First-principles data

formula; symmetry; theory; result
BaSnN2; P4/nmm; r²SCANh; average volume per atom 17.7 Å^3/atom
Fe3Zn; R-3m; PBEsol+DMFT; "largest paramagnetic-state d-shell local moment at long times 1.898 Bohr magnetons; largest equal-time local magnetic moment of any d shell 2.381 Bohr magnetons"